Task: estimate the r2SCAN meta-GGA result for W2SiGe3 in C2.
Answer: W-site bond length averaged over the 10 nearest neighbours 2.701 angstrom